Simulation summary

orthorhombic TiSi (Pnma, #62), Ag diffusing by the vacancy mechanism, substituting for Ti, with an Ti vacancy partner, cell setting b < c < a; optB86b-vdW on r2SCAN geometries (remark: not checked against measurements; activation energies built on it missed their lab check); migration barrier E_m (∥ [010]): 3.14 eV; upper bound on the 3D migration barrier: 3.62 eV; energy of the highest solute–vacancy exchange transition state above the lowest-energy solute–vacancy pair: 1.87 eV
perovskite SrTiO3 with 6 Pb for Sr in 8 formula units, one quasi-random cell, stress-free; HSE06 on r2SCAN+rVV10 geometries (remark: not checked against measurements); E − 0.25 E(perovskite SrTiO₃) − 0.75 E(perovskite PbTiO₃): 31.7 meV per formula unit